{"formula": "aqueous [Sn(HO2)2(OH)2(H2O)2]", "case": "octahedral, singlet, ligand bound by 2 O, protonated at O ×2; ligand, in any protonation state: peroxide", "xc": "ωB97M-V/SMD//B3LYP-D4 with no outer waters", "lowest Wiberg bond order from Sn to the ligand's O": 0.51, "highest Wiberg bond order from Sn to the ligand's O": 0.52, "lowest Wiberg bond order from Sn to hydroxide": 0.63, "highest Wiberg bond order from Sn to hydroxide": 0.64, "lowest Wiberg bond order from Sn to water": 0.28, "highest Wiberg bond order from Sn to water": 0.30}